Calculated properties

Zn2(BO3)(OH) in P21 / r2SCAN, static, by perturbation theory / static d for like polarisations in the best direction 1.55 pm/V / powder's static d 0.87 pm/V